{"compound": "γ-MoC", "space_group": "P-6m2", "system": "+1% biaxial strain in the (10-10) plane", "method": "DFT (r2SCAN)", "lowest zone-center optical phonon frequency (negative if imaginary) [1/cm]": 482.7}
{"compound": "Sb2CrO2Se3", "space_group": "No. 139", "method": "DFT-PBEsol", "lowest zone-center optical phonon frequency (negative if imaginary) [1/cm]": 32.77}
{"compound": "ordered Mg0.5Cd0.25Zn0.25O", "space_group": "No. 115", "system": "at 4 GPa", "method": "DFT-PBEsol", "lowest zone-center optical phonon frequency (negative if imaginary) [1/cm]": 72.07, "mean κ_lat (T = 300 K) [W/m·K]": 19.07, "κL (⊥ c, 300 K) [W/m·K]": 24.32, "c-axis component of the lattice thermal conductivity tensor at 300 K [W/m·K]": 8.551, "direction-averaged lattice contribution to the thermal conductivity at 300 K with every element isotopically pure [W/m·K]": 20.16}
{"compound": "CsKHgF6", "space_group": "P3m1", "method": "DFT (r2SCAN)", "lowest zone-center optical phonon frequency (negative if imaginary) [1/cm]": -111.6}
{"compound": "ordered BeMg0.5Cd0.5Se2", "space_group": "No. 82", "method": "HISS", "lowest zone-center optical phonon frequency (negative if imaginary) [1/cm]": 81.74}
{"compound": "intermetallic TiCu2Ni2", "space_group": "No. 139", "method": "MACE-MPA-0 (machine-learned potential)", "lowest zone-center optical phonon frequency (negative if imaginary) [1/cm]": 131.6}
{"compound": "LiNbO3-type MgTiO3", "space_group": "R3c", "method": "PET-OMAD-S (machine-learned potential)", "lowest zone-center optical phonon frequency (negative if imaginary) [1/cm]": 227.5, "mean κ_lat (T = 300 K) [W/m·K]": 10.94, "κL (⊥ c, 300 K) [W/m·K]": 11.03, "c-axis component of the lattice thermal conductivity tensor at 300 K [W/m·K]": 10.77, "direction-averaged lattice contribution to the thermal conductivity at 300 K with every element isotopically pure [W/m·K]": 11.05, "measured": "MgTiO3 (R-3): thermal conductivity = 6.7 W/(m K) (ceramic, 298 K, 1.7% porosity)"}
{"compound": "rubidium cadmium phosphide (RbCdP)", "space_group": "No. 194", "method": "DFT (r2SCAN)", "lowest zone-center optical phonon frequency (negative if imaginary) [1/cm]": 45.72, "mean κ_lat (T = 300 K) [W/m·K]": 2.442, "κL (⊥ c, 300 K) [W/m·K]": 2.957, "c-axis component of the lattice thermal conductivity tensor at 300 K [W/m·K]": 1.413, "direction-averaged lattice contribution to the thermal conductivity at 300 K with every element isotopically pure [W/m·K]": 2.478}